formula, symmetry, system, theory, mean atomic volume [Å³ per atom]
SnCd3Zn3Se7, R3m, -, PET-OMAD-S (machine-learned potential), 26.4
Ba2AlTaSe6, P4/mmm, at 1 GPa, SevenNet-0 (machine-learned potential), 26.9